Computed values

With r2SCAN+D3(BJ)-ATM, we obtain for GaAl2P2Sb [I-4m2, #119] a calculated widest gap near the Fermi level of 1.287 eV and a calculated gap between filled and empty levels of 1.287 eV. With r²SCAN, we obtain for FePt2Sn4 [P-1, #2] a density of states within about 0.4 eV of the Fermi level of 0.362 states/eV per atom and a largest spin moment on one atom of 2.881 μB. Calculations on Cd2GeAs4 [Pnma] with MACE-MPA-0 (machine-learned potential) yield an energy of formation of -0.09 eV per atom. Calculations on the point defect O_{i} (q = 0) in AuAg12Sn6 [R-3, #148] (periodic cell with 38 atoms) with PBEsol yield a density of states within about 0.4 eV of the Fermi level of 0.331 states/eV per atom. Calculations on the point defect W_{Ga} in full-Heusler Co2MnGa (on 1 of 8 sublattice sites) with PBEsol yield a density of states within about 0.4 eV of the Fermi level of 0.573 states/eV per atom, a spin polarisation near the Fermi level of 62.26 %, a net spin moment of the cell of 35.01 μB and a largest spin moment on one atom of 2.867 μB. Calculations on Zr3TiN4 [I4/mmm] with HSE06 yield a density of states within about 0.4 eV of the Fermi level of 0.313 states/eV per atom. Calculations on CdZnSiGeAs4 [I-4] with r²SCAN yield an elastic Debye temperature of 317.7 K. Calculations on the point defect Bi_{W} in NbW2MoCo8 [P-4m2, #115] (on 1 of 4 sublattice sites) with PBEsol yield a density of states within about 0.4 eV of the Fermi level of 1.497 states/eV per atom, a spin polarisation near the Fermi level of -4.35 % and a largest spin moment on one atom of 0.149 μB.